compound, space group, case, method, remark, result
low quartz (silicon(IV) oxide), -, "Hf dopant on a Si site (HfSi), charge 0, atom: Si with 4 O at 1.60 to 1.62 Å, 3.3 Å from the defect", DFT-r2SCAN, -, ground-state partial charge on silicon from Bader analysis 3.22 e; change in Si Bader charge relative to the perfect crystal -0.01 e
bare (0001) β-Si3N4, -, "surface Si atom (bonded to 3 N, and to C of the adsorbate; 0.3 Å below the adsorbate-free surface's top heavy atom) beside reacted acetylacetone (enol) (split into C5H7O2 (on N and Si) and H (on N)), coverage 0.67 per nm²", r²SCAN on r²SCAN+rVV10 geometries, "the surface is metastable, as it has a lower form; other products may be lower", "initial-state Bader charge of Si (no core hole) 2.96 e; Bader atomic charge q(Si) in the core-hole final state, hole charge counted 2.59 e"
4H-SiC, P63mc, "Cl on C's site next to N on C's site, 4H polytype, charge +2, on the C site with 4 Si at 1.88 to 1.90 Å", DFT-r2SCAN, -, "Bader partial charge q on one silicon atom lying 1.8 Å from the defect center 1.95 e; q_Bader(Si) at 2.5 Å from the defect centre (mean of 2 atoms, lower-valued of 2 distinct sets there) 2.71 e; 2-atom average QTAIM charge for the higher-valued of 2 kinds of Si site 2.5 Å from the defect centre 2.83 e; Bader partial charge q on one carbon atom lying 2.6 Å from the defect center -2.73 e; Bader partial charge q on one carbon atom lying 2.7 Å from the defect center -2.73 e; Bader partial charge q on one carbon atom lying 3.2 Å from the defect center -2.73 e"
"Si(100)-p(2×2) (clean, buckled dimers)", -, "surface Si atom (bonded to 3 Si, and to B of the adsorbate; 0.2 Å below the adsorbate-free surface's top heavy atom) beside reacted B2H6 (rearranged), coverage 0.85 per nm²", r²SCAN on r²SCAN+rVV10 geometries, other products may be lower, "initial-state Bader charge of Si (no core hole) 0.69 e; Bader atomic charge q(Si) in the core-hole final state, hole charge counted -1.30 e"
rutile germanium(IV) oxide, -, "Si dopant on a Ge site adjacent to a vacant O site (SiGe–VO), charge +2, atom: Si with 5 O at 1.65 to 1.76 Å, part of the defect", DFT-r2SCAN, -, ground-state partial charge on silicon from Bader analysis 3.22 e
"bare CoSi2(111), ending in a Si-Co-Si trilayer", -, "surface Si atom (bonded to 3 Co and 2 Si, and to N of the adsorbate; level with the adsorbate-free surface's top heavy atom) beside reacted SiH(NMe2)3 (split into C6H18N3Si (on Co and Si) and H (on Co)), coverage 0.91 per nm²", r²SCAN on r²SCAN+rVV10 geometries, other products may be lower, "initial-state Bader charge of Si (no core hole) 0.91 e; Bader atomic charge q(Si) in the core-hole final state, hole charge counted 0.01 e"
Ir(111) slab with a p(2×2) array of O adatoms in threefold fcc positions (¼ monolayer), -, "Si atom (bonded to 3 N and H) of intact adsorbed SiH(NMe2)3, coverage 0.98 per nm²", r²SCAN on r²SCAN+rVV10 geometries, "at best metastable, as a reacted form is lower", "initial-state Bader charge of Si (no core hole) 2.93 e; Bader atomic charge q(Si) in the core-hole final state, hole charge counted 2.57 e; Bader electron gain ΔN of the adsorbate in response to core ionization (overestimates the transferred charge) 0.56"
disilicon dinitride oxide, "Cmc21, orthorhombic", "F dopant on an O site adjacent to a vacant O site (FO–VO), charge -1", DFT-r2SCAN, -, Bader partial charge q on one silicon atom lying 1.4 Å from the defect center 2.55 e; Bader partial charge q on one silicon atom lying 1.6 Å from the defect center 2.15 e; Bader partial charge q on one nitrogen atom lying 2.2 Å from the defect center -2.26 e; Bader partial charge q on one nitrogen atom lying 2.5 Å from the defect center -2.30 e; Bader partial charge q on one silicon atom lying 2.6 Å from the defect center 2.33 e; Bader partial charge q on one nitrogen atom lying 2.6 Å from the defect center -2.28 e